Calculated properties

Crystal; Space group; System; Method; Remark; E_vac − E_VBM [eV]
TbAsO4; I41/amd; (100) surface; r2SCAN meta-GGA; 4f levels left out; 7.77
B2CaHfO6; R-3; (01-12) face; r2SCAN meta-GGA; -; 7.80
ordered K1.5Na0.5RuO4; C2/c; (010) face; r2SCAN meta-GGA; -; 4.60
ordered Ga0.5Al0.5Sb; R3m; (11-20) face; r2SCAN meta-GGA; -; 4.88
LiMnO4Ti; C2/c; (001) face; r2SCAN meta-GGA; -; 5.09
RbPd2Se3; P-3m1; (0001) surface; r2SCAN meta-GGA; -; 3.48
MgIn2SnN4; I-42m; (102) surface; r2SCAN meta-GGA; -; 5.02
AgAsPtS2; Cmc21; (010) face; r2SCAN+rVV10; -; 4.40